Compound; Space group; System; Theory; Remark; Result
Ni2 Si1; Pnma, No. 62; random distribution of Ni on the Si sublattice, 3.1 defects per 100 lattice sites, i.e. 9% of the Si sublattice; LDA on PBEsol geometries; -; density of states at the Fermi level 0.43 states/(eV atom)
TiN(111), with a full layer of O in the places of the next N, after adsorbing 12.9 F per nm²; -; reaction F(g) → F(surface), 0.93 nm² cell; RPBE//r²SCAN+rVV10; "not checked against measurements; a rebuilt layer, which a real surface needn't reach"; mean reaction energy (from zero up to this coverage) -4.23 eV
amorphous TiO₂ film surface with an areal OH density of 4.1/nm²; -; "reaction O-H* + TiCl4 → O-TiCl3* + HCl at a full inhibitor layer of bis(dimethylamino)dimethylsilane (bound by SiMe2(NMe2)2 + H* → SiC4H12N* + C2H7N; 2.0 per nm²), 1.46 nm² supercell"; r²SCAN+rVV10; "not checked against measurements; one patch of a glass that a learned potential made"; reaction energy (from the separated reactants to the separated products) 0.53 eV
bare W(110); -; "reaction Hf(MeCp)2Me(OMe) → Hf(MeCp)2(OMe)* + Me* (Hf(MeCp)2Me(OMe) = methoxo(methyl)bis(methylcyclopentadienyl)hafnium) at a full inhibitor layer of pyridine (bound by pyridine → C5H4N* + ½ H2; 4.7 per nm²), 1.48 nm² cell"; r²SCAN+rVV10; "not checked against measurements; from a constrained structure, not a true saddle"; "transition-state energy (relative to the separated reactants) 4.13 eV; activation barrier (from the adsorbed state) 4.83 eV; shift of the transition-state energy by the inhibitor (inhibited less uninhibited surface, each at its best site) 7.21 eV"
clean (111) facet of Cu; -; TiBr4 adsorbed, 0.88 nm² surface unit cell, gas-phase pressure of 10 Pa; transition-state theory on rev-vdW-DF2//r²SCAN+rVV10; this method missed its lab check on desorption; log10 of the equilibrium fractional coverage by the intact molecule, ignoring reactions (250 °C) -1.2
InGaZnO₄ (amorphous, low density, 5.53 g/cm³); -; "Zn atom (with a share of the trapped electrons; neighbours O at 1.92, 1.97 and 2.01 Å; nearest metal In at 2.70 Å; 4.62 Å from the defect) at interstitial H (charge -1; as a hydroxyl; nearest metals In at 2.5 Å, In at 2.7 Å, Ga at 2.9 Å, In at 3.0 Å and Ga at 3.0 Å)"; DFT-r2SCAN; "not checked against measurements; a learned potential made the glass; it may ionize in a larger cell; metals trap two of the electrons, and in HSE06 such forms are almost never as stable as charge +1; without the cell's charged background, about 0.2 eV higher per unit of positive charge; with the core hole its sign may differ"; "initial-state Zn 1s binding-energy shift (relative to its element's mean in the defect-free film) 0.30 eV; initial-state Zn 1s binding-energy shift (relative to the same atom without the defect) 0.64 eV"
an O vacancy with added 2 F near the interface of amorphous Al2O3 on bixbyite In2O3(001); -; 7.3 Å into the bixbyite In2O3 from interface 1; HISS; "one site in one model; not checked against measurements"; "binding energy (positive if bound) relative to 2 free F atoms (charge 0 before and after) 9.76 eV; binding energy (positive if bound) relative to 2 free F atoms (Fermi level at the VBM of bixbyite In2O3) 3.03 eV; binding energy (positive if bound) relative to 2 free F atoms (Fermi level at mid-gap of bixbyite In2O3) 6.58 eV; binding energy (positive if bound) relative to 2 free F atoms (Fermi level at the CBM of bixbyite In2O3) 9.76 eV"
ZrCl₃Br → ZrCl₃ + Br (gas phase); -; -; r²SCAN-D4//ωB97X-D3(BJ); not checked against measurements; bond dissociation energy at 0 K 4.29 eV
amorphous In-Ga-Zn-O (In:Ga:Zn = 3:1:1); -; "O atom (bonded to 2 In, 1 Ga and 1 Zn; 2.89 Å from the defect) at interstitial H (charge +1; as a hydroxyl; nearest metals In at 2.6 Å, Zn at 2.7 Å, In at 2.7 Å, Ga at 2.7 Å and In at 2.8 Å)"; HSE06 on r²SCAN geometries; "such values missed their lab check; a learned potential made the glass; the sign means little, as η is near 1"; quadrupole coupling C_Q of ¹⁷O 2.51 MHz
the gas-phase dissociation Ir(iPr-amd)(CO)2⁻ → Ir(iPr-amd)(CO)⁻ + CO; -; iPr-amd: N,N'-diisopropylacetamidinato; ωB97M-V//ωB97X-D3(BJ); not checked against measurements; dissociation energy at 0 K 1.64 eV
TaN; P-6m2; dissolved Ti, rich limits set by the pure elements or spontaneous vacancies, ignoring other compounds; RPBE on r²SCAN geometries; "the same calculation in r2SCAN missed its lab check; this route is in doubt"; "equilibrium activation energy of diffusion by Ta vacancies, from its most stable site (Ta-rich) 6.40 eV; equilibrium activation energy of diffusion by Ta vacancies, from its most stable site (N-rich) 4.51 eV"
initially bare Mo(100), after adsorbing 5.1 S per nm²; -; reaction S(g) → S(surface), 0.79 nm² cell; RPBE//r²SCAN+rVV10; "r2SCAN+rVV10 missed its lab check; r2SCAN+rVV10's magnetism here may be an artefact"; mean reaction energy (from zero up to this coverage) -6.08 eV
aqueous cleavage of the Sn-O bond of Sn(CH3)(OH)2-OSn(OH)2CH3 (a cluster model of a tin-oxo resist) by acetic acid; -; 1 M etchant, 3 more waters treated explicitly, bond from the metal to the incoming group forms first; PBE0-D3(BJ)/SMD//B3LYP-D4; "this method missed its lab check; the change with temperature is unreliable; rough, as its top isn't a saddle; the metal has fewer neighbors than in many solids, so may react far more easily than its film; the metal may hold too few waters; ωB97M-V's barriers on metals are below measured ones; forms with a further bridge, which can be much lower, were left out"; log10 of the Eyring rate per bond in s⁻¹ (80 °C, 1 mol/L of etchant) 9.7
surface dissociation AlH(N(CH₃)₂)* → AlH* + N(CH₃)₂* on CoAl(110) with Al/Co termination; -; -; RPBE//rev-vdW-DF2; this method puts whole depositions too far uphill; reaction energy (each species adsorbed separately) 1.28 eV
monolayer MoS₂ with 11.5 S atoms per nm² each replaced by 2 O; -; 1.40 nm² surface cell; RPBE//r²SCAN+rVV10; a rebuilt layer, which a real surface needn't reach; shift of the vacuum level from the unmodified surface (against the potential deep in the slab) 0.52 eV
silicon-rich hydrogenated amorphous silicon nitride (SiN:H) with 13% H (modelled as Si52N56H16); -; reaction Si-N + H2 → Si-H + H-N of one molecule with one Si-N bond, at one 1.85 Å bond picked for a low transition state, with the attacked Si bonded to 4 N, and the leaving N to 3 Si at angles of 110° and 131° to the bond; rev-vdW-DF2 on r²SCAN+rVV10 geometries; "not checked against measurements; the glass is a bond-switching model"; energy of the molecule beside the bond before it reacts (relative to the free gas and the empty glass) -0.12 eV